DFT results

1. LiNbO3-type ZnSnO3 in R3c: DFT (r2SCAN) conduction-band effective mass 0.22 m_0